Calculated properties

NEt3 adsorbed on TiN(111), with a full layer of O in the places of the next N, adsorbed as the whole molecule, 1.08 per square nanometre / r2SCAN+rVV10 (remark: an idealized termination; a bond of the surface opens) / slab deformation energy 1.46 eV / E(adsorbate in adsorbed geometry) − E(relaxed free adsorbate) 0.25 eV / interaction energy between the deformed adsorbate and the deformed surface -2.98 eV / dispersion component of the adsorption energy from the nonlocal correlation functional -0.46 eV
wurtzite GaN (space group P63mc), interstitial Rh, in its lowest form at each charge / DD-r2SCAN (remark: not checked against measurements) / lowest eigenvalue of the elastic dipole tensor in charge state +1, with the Fermi level at the VBM (positive for lattice expansion) 15.4 eV / median eigenvalue of P_ij for q = +1 and E_F = E_v (positive = lattice expansion) 24.5 eV / largest eigenvalue of the defect force-dipole tensor at charge +1, with the Fermi level at the valence band edge (positive when the defect expands the lattice) 24.5 eV